First-principles data

We ran DFT (r2SCAN) on substitutional Ti on the Sc site (Ti_{Sc}) in cubic Sc₄Os₇Ge₆ (Im3̄m) (substituted fraction x = 1/8) and found that its density of states N(E) averaged over approximately EF ± 0.4 eV is 0.658 states/eV per atom.
We ran DFT (LDA) on cubic MgGa₂ (Fd3̄m) and found that its density of states N(E) averaged over approximately EF ± 0.4 eV is 0.449 states/eV per atom.
When substitutional P on the S site (P_{S}) (site 2 of 3) in monoclinic NbW₃S₃Se₅ (Pm) (substituted fraction x = 1/6) is calculated with r2SCAN+SOC, the density of states N(E) averaged over approximately EF ± 0.4 eV is 0.340 states/eV per atom.
When monoclinic GaAl₆P₃As₄ (C2/m) is calculated with DFT (r2SCAN), the density of states N(E) averaged over approximately EF ± 0.4 eV is 0.339 states/eV per atom.